DFT results

r2SCAN predicts that tetragonal Ru1 Ti4 [I4/m] (keeping the Zr4Ru lattice) has an average distance from each atom to its closest neighbor of 2.766 Å and an average distance from the Ti site to its 12 nearest neighbors of 3.129 Å. AM05 gives trigonal Cs1 Nb1 O6 Te1 [P312] a theoretical bandgap of 2.0 eV. HISS predicts that tetragonal In3 Na1 P2 Te2 [P-4m2] (biaxial ε∥ = -2%, (001) plane) has a lowest zone-center optical phonon frequency (negative if imaginary) of 26.72 cm^-1. mBEEF predicts that monoclinic Ac4 I2 N2 Se1 Te1 [Cm] has a conduction-band effective mass of 0.45 m0.